r²SCAN run on WMo2Ga (P42/mmc) finished: K0 = 255 GPa
HSE12s run on (100)-oriented Sc₂S₂Se surface (Immm, No. 71), 3.7 Å thick film finished: computed bandgap energy = 2.44 eV